Calculated properties

Crystal  Symmetry  Case  Functional  Remark  Result
Zn₂GeSiP₄  #82  Fe substituting for Si  r2SCAN, against HSE06's band edges  -  donor ionization energy 1.61 eV; acceptor ionisation energy (EA − EV) 0.72 eV; deepest defect level measured from the nearest band edge 0.72 eV
Ga₃AlSb₄  #215  -  HSE06+D3  -  calculated bandgap 1.15 eV
Hf₂BN  #63  Cl in dilute solid solution  r2SCAN  -  solution energy of Cl on the N site 1.00 eV; heat of solution of chlorine on the nitrogen sublattice at the solubility limit 4.01 eV; Cl_N defect relaxation volume ΔV_rel 10.5 Å3
SrAl₂S₄ (strontium thioaluminate)  #66  gap: HSE06  the Bethe-Salpeter equation (on r2SCAN's bands, from HSE06's gap)  -  first bright exciton energy (based on the HSE06 gap) 4.83 eV
(202̄1)-oriented Nb₁₀Ge₇ surface  #162  -  r2SCAN  -  surface formation energy 2.00 J/m^2
Nb₃Ga₂  #127  -  r2SCAN+rVV10  -  compression modulus 183 GPa
Ca3Mo2O7  Cmc21  -  HSE06  -  calculated direct gap Eg^dir 1.64 eV; calculated band gap in the presence of spin-orbit coupling 1.52 eV
Ag₂InGaSe₄  #82  -  the study of doping limits (r2SCAN+rVV10, against HSE06's band edges)  -  n-type doping limit below the conduction band minimum 0.12 eV; p-type dopability limit above the valence band edge -0.01 eV
Cd8Si8Sb15S  C2  -  HSEsol  -  total magnetic moment per atom 0.00 μB/atom
SrY₂O₄ (strontium yttrium oxide)  #62  -  an estimate of Ce³⁺'s light (r2SCAN+U ΔSCF and a learned potential's force constants, scaled to measurement)  -  estimated Ce³⁺ 5d→4f emission energy 2.23 eV
La₃NS₃  #62  -  r2SCAN+D4  -  total magnetic moment per atom 0.00 μB/atom
(011̄2)-oriented Sr₉Ca₁₇CdO₂₇ surface  #160  -  r2SCAN  -  surface formation energy 0.69 J/m^2
Bi₃Se₂S₂  #12  -  PBEsol  -  volume per atom 29.3 Å^3/atom
Y₂MgTe₄  #227  -  r2SCAN  -  G-modulus 15 GPa; Young modulus 41 GPa
ZrSnO₄  #65  -  r2SCAN  without LO-TO splitting  ω_max(Γ) 764 cm⁻¹
Mg₄ReIn₈Sn₃As₁₆  #119  -  r2SCAN+rVV10  -  calculated bandgap 0.13 eV